Calculated properties

At the HSE06 level, the Fe(Ga)–Sn(Ga) pair in GaN (gallium nitride) (in its lowest form at each charge) (remark: not checked against measurements) shows a formation energy change ΔE_form at the VBM for defect charge +1 and a -1.5% hydrostatic change in cell volume of 143 meV, a formation energy change ΔE_form at the VBM for defect charge +1 and a +1.5% hydrostatic change in cell volume of -137 meV, a change in defect formation energy at -2% biaxial strain in the (001) plane for charge state +1, with the Fermi level at the VBM of 373 meV, a change in defect formation energy at +2% biaxial strain in the (001) plane for charge state +1, with the Fermi level at the VBM of -224 meV, a strain-induced shift in formation energy for the lowest-energy defect orientation, uniaxial stress along [100], -1% strain, q = +1, E_F = E_VBM of 98 meV and a strain-induced shift in formation energy for the lowest-energy defect orientation, uniaxial stress along [100], +1% strain, q = +1, E_F = E_VBM of -27 meV. At the r2SCAN ΔSCF on r2SCAN+rVV10 geometries level, an N atom (bonded to 2 C and Ta; N-C 1.44 to 1.46 Å, N-Ta 2.05 Å) of intact adsorbed Ta(NMe2)5 on bare (100) face of TiN (coverage 0.86 per nm²) (remark: not checked against measurements) shows an initial-state part of the N 1s shift (relative to N bonded to 2 C and Ta in gaseous Ta(NMe2)5, a mean over 5 such atoms, after adding the adsorbate-free surface's work function) of 0.48 eV.